DFT results

Calculations on an O atom (bonded to 2 In and 2 Ga at 1.95 to 2.28 Å) in amorphous oxide of In and Ga in the atomic ratio 1:1 (undefected host, quenched structure no. 5) with HSE06 on r²SCAN geometries (remark: such values missed their lab check; a learned potential made the glass) yield a C_Q(¹⁷O) of 1.93 MHz. Calculations on oxygen vacancy with 2 incorporated hydrogen atoms near the interface of amorphous HfO2 on amorphous SiO2 (5.5 angstroms inside the SiO2 (amorphous) from interface 1) with r2SCAN meta-GGA (remark: one site in one model; the passivant doesn't stay bonded at the defect; its depth differs with its charge; not checked against measurements) yield a total detachment energy of 2 H to free atoms at unchanged charge state +2 of 7.15 eV and an energy released on binding 2 free H atoms, for EF = E_VBM of amorphous HfO2 of 7.15 eV. Calculations on an In atom (bonded to 5 O; 3.74 Å from the defect) at an O vacancy with one H 3.9 Å away (charge -1; as H on metal; the missing O was bonded to 2 In and 1 Zn; the metals nearest to the vacant site are Ga at 1.1 Å, Zn at 1.8 Å, Zn at 2.0 Å, In at 3.3 Å and Zn at 3.4 Å) in amorphous In-Ga-Zn oxide (In:Ga:Zn = 3:1:1) with LAK on r²SCAN geometries (remark: such values missed their lab check, which had only other elements; a learned potential made the glass; it may ionize in a larger cell; metals trap two of the electrons, and in HSE06 such forms are almost never as stable as charge +1) yield a ¹¹⁵In nuclear quadrupole coupling constant (C_Q) of 301 MHz. Calculations on a surface Ti atom (bonded to 7 Si, and to O of the adsorbate; level with the adsorbate-free surface's top heavy atom) beside intact adsorbed HCHO on bare C54-TiSi2(001) (coverage 0.64 per nm²) with r²SCAN on r²SCAN+rVV10 geometries (remark: the thin slab distorts; the surface is metastable, as it has a lower form) yield a Bader atomic charge q(Ti) in the electronic ground state of 1.30 e and a Bader charge on core-ionised Ti, counting the hole's positive charge of 0.90 e. Calculations on wz-GaN:Sr,Ge with 4.17% Sr and 4.17% Ge as percentages of all cation sites (fully relaxed, single Ga44Sr2Ge2N48 SQS) with HSE06 on r²SCAN+rVV10 geometries (remark: this method missed its lab check) yield a calculated band-gap energy (counting any defect levels) of 2.86 eV. Calculations on the aluminum–hydrogen complex (Al_La–H_i) in hexagonal lanthanum sesquioxide (charge -1, Cs symmetry, atom: the defect's Al, with 4 O as neighbours) with r2SCAN meta-GGA yield an on-site force constant along the stiffest axis (all other atoms fixed) of 26.7 eV/Å², a middle eigenvalue of the on-site force-constant matrix with all other atoms held fixed of 26.3 eV/Å² and a lowest eigenvalue of the single-atom Hessian (all other atoms frozen) of 19.7 eV/Å². With RPBE on r²SCAN+rVV10 geometries, we obtain for isolated Zn atom on substrate-free 1T-HfS2 single layer with a cross-layer S vacancy pair on nearest-neighbour top and bottom sites (remark: the same calculation in r2SCAN+rVV10 missed its lab check) an E_bind at the most favourable binding site, free-atom reference, positive when bound of 0.49 eV and an energy of the most strongly bound site measured from the adatom state on the pristine sheet of -0.64 eV. With harmonic transition-state theory on RPBE//rev-vdW-DF2, we obtain for the reaction Ru(C6H6)(tmm)* → Ru(CH2C(CH)CH2)(C6H6)* + H* on Ru(0001) precovered with 3.1 tmm per nm² (1.59 nm² cell, tmm: trimethylenemethane) (remark: may be too fast, as any rise to the separated fragments isn't counted) a log10(sr) at 300 °C, with sr the reactive sticking coefficient without blocking by the layer of -34.9. Calculations on the reaction O-H* + O-TiBr3* → (O)2TiBr2* + HBr (later ligand exchange; following O-H* + TiBr4 → O-TiBr3* + HBr; the grafted Ti is bonded to one O and one OH of the surface) on hydroxylated anatase TiO2(001) with 4.7 terminal OH/nm² (1.28 nm² simulation cell) with r²SCAN+rVV10 (remark: not checked against measurements) yield an energy change of reaction, final state = separated products of 0.49 eV, a reaction energy to the adsorbed products, before desorption of 0.20 eV and a product desorption energy of 0.29 eV. With PBEsol on rescaled r²SCAN geometries, we obtain for I bound to the Ti vacancy in titanium trialuminide in I4/mmm (remark: not checked against measurements; the lowest interstitial has a host atom off its site, which may take a high barrier to reach; a lower, broken-up form of the interstitial isn't counted) a log10 of the vacancy concentration per host atom required to trap 50% of the I at 100 °C of -45.0, a log10 of the vacancy concentration per host atom required to trap 50% of the I at 400 °C of -25.4 and a log10 of the vacancy concentration per host atom required to trap 50% of the I at 800 °C of -16.3. Calculations on a silicon dangling bond backed by two Si and one Ge near the interface of SiO2 on Si0.5Ge0.5(001) biaxially strained to Si (0.8 Å into the Si0.5Ge0.5 from interface 2, total charge +1, reaction: Si-H + H in a bond of the channel → bare Si + H2) with HISS + transition-state theory with a kT/h prefactor (remark: one path at one site in one model; the H2 is bound to the site; the reactants have a lower arrangement; the same calculation in HSE06 missed its lab check) yield a log10 of the ZPE-corrected forward rate constant in s⁻¹ at 125 °C of 1.8 and a log10 of the ZPE-corrected forward rate constant in s⁻¹ at 400 °C of 6.6. Calculations on heavily iodine-doped In2O3 (Ia-3) with 4.17% oxygen-site substitution (1.9×10²¹ cm⁻³) (neutral dopants in a periodic supercell, undoped r2SCAN lattice parameters, without SOC) with r2SCAN meta-GGA (remark: the same calculation in HSE06 missed its lab check) yield a calculated doping-induced band gap change between the host-like band edges of 0.129 eV. Measurements on ZnSe (F-43m) find a defect level above the valence band of 1.75 eV (for Ti, donor (0/+), substitutional on cation site). With HISS, we obtain for a titanium dopant on a zinc site (Ti_Zn) in sphalerite zinc monoselenide (total magnetic moment 1 μB for q = +1 and 2 μB for q = 0) (remark: this method missed its lab check) a (+/0) CTL above the VBM of 1.35 eV and a donor ionization energy (+/0) of 1.51 eV. With harmonic transition-state theory on optB88-vdW//rev-vdW-DF2, we obtain for the surface reaction RhH(CO)4(ads) → RhH(CO)3(ads) + CO(ads) on NH-covered Rh(111) (6.0 NH per nm²) (periodic surface cell of 1.01 square nanometres) (remark: the same calculation in rev-vdW-DF2 missed its lab check on clean surfaces' barriers; a bond is so stretched that an adsorbate may be little more than its pieces; the layer rearranges into a higher form than its reference, and a lower one may exist; an adsorbed state may be short-lived; it may split as it lands; no saddle, as the path falls straight to the products; may be too fast, as any rise to the separated fragments isn't counted) a log₁₀ of the forward rate constant kf (s⁻¹) at 200 °C of 12.5, a log₁₀ of the forward rate constant kf (s⁻¹) at 300 °C of 12.5 and a log₁₀ of the forward rate constant kf (s⁻¹) at 400 °C of 12.6. With transition-state theory on r²SCAN+rVV10, we obtain for the etch step CH3F(g) → CH3 (on 1 O) + F (on 2 Zr) (CH3F breaking its C-F bond) on bare monoclinic ZrO2(001) slab (lateral cell size: 1.07 nm²) (remark: not checked against measurements; the surface is metastable, as it has a lower form) a log₁₀ of the barrier-crossing rate (s⁻¹ per free site) from the gas phase at 250 °C and 1 Torr of -2.0, a log₁₀ of the barrier-crossing rate (s⁻¹ per free site) from the gas phase at 600 °C and 1 Torr of -0.2, a log10(k/s⁻¹) for barrier crossing from the adsorbed state at 25 °C of -8.4, a log10(k/s⁻¹) for barrier crossing from the adsorbed state at 250 °C of 0.5 and a log10(k/s⁻¹) for barrier crossing from the adsorbed state at 600 °C of 5.3. With HISS, we obtain for a gallium dangling bond back-bonded to three N atoms with an Cl atom added, near the interface of Si3N4 on the polar faces of Al0.25Ga0.75N (in Al0.25Ga0.75N, 0.6 Å from the metal-polar Al0.25Ga0.75N(0001)/Si3N4 interface (no. 1)) (remark: one site in one model; a metastable level in HSE06; a lower structure may be missing; the passivant also bonds to other atoms; the carrier is trapped on other atoms nearby; the same calculation in HSE06 missed its lab check) a thermodynamic charge transition level ε(+1/0) referenced to the Al0.25Ga0.75N valence band maximum of 1.16 eV. Calculations on the reaction O-AlMeCl* + H2O2 → O-AlCl(OOH)* + CH4 (co-reactant's ligand exchange; following O-H* + AlMe2Cl → O-AlMeCl* + CH4; the grafted Al is bonded to one O and one OH of the surface) on α-cristobalite SiO2(101) surface with 4.9 single silanol groups/nm² (computational cell spanning 1.63 nm^2) with r²SCAN+rVV10 (remark: not checked against measurements) yield a binding energy of the reactant to the surface (negative if bound) of -0.94 eV, a reaction energy after byproduct desorption, relative to the separated reactants of -1.54 eV, an energy of reaction ΔEr at the most favourable site studied (reactants and products both separated) of -1.62 eV, an energy change on going from infinitely separated reactants to surface-bound products, before any desorb of -1.75 eV and a gaseous product desorption energy of 0.21 eV. Calculations on pseudomorphic Nb on clean cubic TaN(100) with RPBE (remark: the same calculation in r2SCAN+rVV10 missed its lab check on wetting; depends on the slab's thickness, as the crystal is unstable; a layer relaxed to another structure in this method; includes a change of the substrate itself; a soft, vacancy-free slab, unlike the real crystal) yield a differential formation energy per atom of monolayer 2 (reference: unstrained bulk metal) of 0.03 eV. Calculations on an O atom (bonded to 1 In and 3 Ga; to 1 In and 2 Ga without the defect; 3.33 Å from the defect) at an O vacancy (charge +2; the missing O was bonded to 3 Ga; nearest metals Ga at 1.9 Å, Ga at 2.2 Å, Ga at 2.6 Å, In at 2.8 Å and Ga at 3.1 Å) in amorphous In-Ga oxide (In:Ga = 1:2) with LAK on r²SCAN geometries (remark: such values missed their lab check; a learned potential made the glass; includes a lasting rearrangement of the glass; the sign means little, as η is near 1) yield a C_Q(¹⁷O) of -1.56 MHz. Calculations on SiCl4* dissociating into SiCl3* and Cl* on Ru/Si-terminated RuSi (CsCl type) (110) precovered with 2.1 trimethylenemethane per square nanometre (0.97 nm² cell, tmm: trimethylenemethane) with r²SCAN+rVV10//rev-vdW-DF2 (remark: the same calculation in rev-vdW-DF2 missed its lab check on clean surfaces' barriers; DFT didn't follow the whole path) yield an activation energy (Ea) relative to the adsorbed reactant state of 0.78 eV and an apparent activation energy relative to the gas-phase reactant of 0.28 eV. With PW6B95-D3(BJ)//ωB97X-D3(BJ), we obtain for the gas-phase formation of GaH2F and HF from GaHF2 and H2 by protonolysis (remark: the same calculation in ωB97M-V missed its lab check on activation energies) an enthalpy barrier at 298 K with respect to the free reactants on the singlet potential energy surface of 103.9 kJ/mol. Calculations on monoclinic HfO2 (P21/c) with Sr on 3.12% of its metal sites, 1.56% of its O sites vacant as charge compensation and an extra 3.12% vacant without it (fully relaxed, single Hf31SrO61 SQS) with DFT (PBEsol) (remark: not checked against measurements) yield an energy difference from the polar Pca2_1 phase, E − E(Pca2_1) of -38.6 meV per formula unit. With r2SCAN meta-GGA, we obtain for an O atom (bonded to 2 Ga and 1 Zn; 3.21 Å from the defect) at interstitial H (charge +1; as a hydroxyl; nearest metals Ga at 2.3 Å, In at 2.8 Å, Ga at 3.0 Å, Zn at 3.1 Å and Ga at 3.2 Å) in amorphous mixed oxide of indium, gallium and zinc in the atomic proportions 1:4:1 (remark: such values missed their lab check; a learned potential made the glass; includes a lasting rearrangement of the glass) a C_Q(¹⁷O) of 5.96 MHz and an EFG asymmetry parameter η of 0.56. Calculations on randomly placed As atoms on Al sites in Al in Fm-3m (2.9 per 100 lattice sites) with DFT (PBEsol) yield a shortest As–As distance of 3.11 Å, a closest As···Al contact of 2.65 Å and a shortest Al–Al distance of 2.77 Å.